First-principles data

At the r2SCAN+rVV10 level, the reaction O-Si(OEt)3* + H2O2 → O-Si(OEt)2(OOH)* + EtOH (co-reactant's ligand exchange; following O-H* + Si(OEt)4 → O-Si(OEt)3* + EtOH; the grafted Si is bonded to one O of the surface) on (101) face of α-cristobalite (SiO$_{2}$) bearing 4.9 single silanols (≡Si–OH) per square nanometre (simulation box cross-sectional area: 1.63 nm2) shows a d_Si–O (newly formed bond, final state) of 1.69 angstrom and a d_H–O (newly formed bond, final state) of 0.98 angstrom.